Computed values

dissociation step [Sc(OH)2(H2O)4]⁺ = [Sc(OH)3(H2O)3] + H⁺ (aqueous) / LC-ωPBE-D3(BJ)/SMD//B3LYP-D4 with no outer waters and a literature proton hydration energy (remark: the same calculation in ωB97M-V/SMD missed its lab check; the method's mean absolute error on like measurements is 4.1 log units; a structure keeps a stray imaginary mode) / acid dissociation constant (pKa) at 25 °C 9.2
dissociation of C6H7O7⁻ into H⁺ and C6H6O7²⁻ in water, ligand, in any protonation state: citrate / ωB97M-V/SMD//B3LYP-D4 with no outer waters and a literature proton hydration energy (remark: this method missed its lab check; the method's mean absolute error on like measurements is 3.0 log units) / acid dissociation constant (pKa) at 25 °C 3.2 / standard free energy of reaction (ΔG°_r, 25 °C) 18.3 kJ/mol
loss of H⁺ from [Ce(SO4)2(H2O)6]⁻ to give [Ce(SO4)2(OH)(H2O)5]²⁻ in aqueous solution, ligand, in any protonation state: sulfate / r2SCAN-D4/SMD//B3LYP-D4 with no outer waters and a literature proton hydration energy (remark: the same calculation in ωB97M-V/SMD missed its lab check; the method's mean absolute error on like measurements is 4.0 log units; Ce's f orbital was held fixed, which can move it by several kJ/mol) / acid dissociation constant (pKa) at 25 °C 14.2
formation of [GeF2(OH)4]²⁻ and H⁺ from [GeF2(OH)3]⁻ and H2O in water / ωB97M-V/SMD//B3LYP-D4 with no outer waters and a literature proton hydration energy (remark: this method missed its lab check; the method's mean absolute error on like measurements is 4.1 log units) / acid dissociation constant (pKa) at 25 °C 16.5 / standard free energy of reaction (ΔG°_r, 25 °C) 94.3 kJ/mol
[Co(NH3)(H2O)5]²⁺(aq) ⇌ [Co(NH3)(OH)(H2O)4]⁺(aq) + H⁺(aq) / ωB97M-V/C-PCM//B3LYP-D4 with no outer waters and a literature proton hydration energy (remark: the same calculation in ωB97M-V/SMD missed its lab check; a structure keeps a stray imaginary mode) / acid dissociation constant (pKa) at 25 °C 8.0
loss of H⁺ from [TaOF3(OH)(H2O)]⁻ to give [TaOF3(OH)2]²⁻ in aqueous solution / ωB97M-V/SMD//B3LYP-D4 with 12 explicit outer waters (remark: this method missed its lab check; the method's mean absolute error on like measurements is 1.6 log units) / acid dissociation constant (pKa) at 25 °C 8.7 / standard free energy of reaction (ΔG°_r, 25 °C) 49.9 kJ/mol
C3H4O4(aq) ⇌ H⁺(aq) + C3H3O4⁻(aq), ligand, in any protonation state: malonate / LC-ωPBE-D3(BJ)/SMD//B3LYP-D4 with no outer waters and a literature proton hydration energy (remark: the same calculation in ωB97M-V/SMD missed its lab check; the method's mean absolute error on like measurements is 3.8 log units) / acid dissociation constant (pKa) at 25 °C 1.5
[RuO2F(OH)(H2O)] = [RuO2F(OH)2]⁻ + H⁺ in aqueous solution / ωB97M-V/C-PCM//B3LYP-D4 with no outer waters and a literature proton hydration energy (remark: the same calculation in ωB97M-V/SMD missed its lab check; a closed shell was kept, though an open one is lower) / acid dissociation constant (pKa) at 25 °C -1.8
dissociation step [MgF(H2O)5]⁺ = [MgF(OH)(H2O)4] + H⁺ (aqueous) / ωB97M-V/C-PCM//B3LYP-D4 with no outer waters and a literature proton hydration energy (remark: the same calculation in ωB97M-V/SMD missed its lab check) / acid dissociation constant (pKa) at 25 °C 13.7
dissociation step [Y(OH)2(H2O)5]⁺ = [Y(OH)3(H2O)4] + H⁺ (aqueous) / PBE0-D3(BJ)/SMD//B3LYP-D4 with no outer waters and a literature proton hydration energy (remark: the same calculation in ωB97M-V/SMD missed its lab check; the method's mean absolute error on like measurements is 4.1 log units) / acid dissociation constant (pKa) at 25 °C 14.2
dissociation step [GaF2(H2O)4]⁺ = [GaF2(OH)(H2O)3] + H⁺ (aqueous) / r2SCAN-D4/SMD//B3LYP-D4 with no outer waters and a literature proton hydration energy (remark: the same calculation in ωB97M-V/SMD missed its lab check; the method's mean absolute error on like measurements is 4.0 log units) / acid dissociation constant (pKa) at 25 °C 4.7
loss of H⁺ from [Ir(OH)5(H2O)]⁻ to give [Ir(OH)6]²⁻ in aqueous solution / r2SCAN-D4/SMD//B3LYP-D4 with no outer waters and a literature proton hydration energy (remark: the same calculation in ωB97M-V/SMD missed its lab check; the method's mean absolute error on like measurements is 4.0 log units) / acid dissociation constant (pKa) at 25 °C 11.7